Simulation summary

compound; case; method; remark; result
Si(100) 2×1 with both atoms of every dimer bearing one H, after 1.7 HF per nm² have adsorbed; reaction HF(g) → HF(surface, split or whole), 1.18 nm² slab cell; RPBE//r2SCAN+rVV10; "r2SCAN+rVV10 missed its lab check on metals; a rebuilt layer, which a real surface needn't reach"; "integral reaction energy at this coverage, averaged from zero coverage -0.89 eV; interval-averaged reaction energy (coverage from 0.8/nm² to the current coverage) -1.04 eV"
AlN(10-10), with one NH2 on each top Al and one H on each top N, after replacing 6.5 NH2 per nm² by F; reaction NH2(surface) + HF(g) → F(surface) + NH3(g), 0.93 nm² cell; RPBE//r2SCAN+rVV10; not checked against measurements; "integral reaction energy at this coverage, averaged from zero coverage -1.34 eV; interval-averaged reaction energy (coverage from 4.3/nm² to the current coverage) -1.09 eV"
HF-covered hydroxylated anatase TiO2(001) (terminal OH density 4.7 nm⁻², HF coverage 6.2 nm⁻²); reaction HF(g) → HF(surface, split or whole), 1.28 nm² slab cell; HSE06//r2SCAN+rVV10; "not checked against measurements; a rebuilt layer, which a real surface needn't reach"; "integral reaction energy at this coverage, averaged from zero coverage -1.00 eV; interval-averaged reaction energy (coverage from 4.7/nm² to the current coverage) -0.92 eV"
initially bare m-HfO2(-111) after substitution of 5.3 O/nm² by 2 Cl per O removed; reaction O(surface) + 2 HCl(g) → 2 Cl(surface) + H2O(g), 1.31 nm² slab cell; rev-vdW-DF2//r2SCAN+rVV10; "not checked against measurements; a rebuilt layer, which a real surface needn't reach"; "integral reaction energy at this coverage, averaged from zero coverage -0.94 eV; interval-averaged reaction energy (coverage from 3.1/nm² to the current coverage) -0.14 eV"
initially bare β-Si3N4(10-10), after adsorbing 0.8 HCl per nm²; reaction HCl(g) → HCl(surface, split or whole), 1.32 nm² cell; HSE06//r2SCAN+rVV10; "not checked against measurements; a rebuilt layer, which a real surface needn't reach"; integral reaction energy at this coverage, averaged from zero coverage -4.11 eV
initially bare Cu(110), after adsorbing 11.2 N per nm²; reaction NH3(g) → N(surface) + 3/2 H2(g), 0.72 nm² cell; RPBE//r2SCAN+rVV10; "r2SCAN+rVV10 missed its lab check; a rebuilt layer, which a real surface needn't reach"; integral reaction energy at this coverage, averaged from zero coverage 2.07 eV
(110) face of Mo carrying half a monolayer of O adatoms in threefold hollows with 2×1 periodicity, following adsorptive uptake of 14.3 F per nm²; reaction 1/2 F2(g) → F(surface), 1.12 nm² slab cell; r2SCAN+rVV10; "this method missed its lab check; a rebuilt layer, which a real surface needn't reach"; "integral reaction energy at this coverage, averaged from zero coverage -3.58 eV; interval-averaged reaction energy (coverage from 10.7/nm² to the current coverage) -3.17 eV"
Br-adsorbed Au(100) (θ = 5.9 Br/nm², initially adsorbate-free surface); reaction 1/2 Br2(g) → Br(surface), 1.34 nm² slab cell; r2SCAN+rVV10; this method missed its lab check; "integral reaction energy at this coverage, averaged from zero coverage -1.47 eV; interval-averaged reaction energy (coverage from 3.0/nm² to the current coverage) -1.37 eV"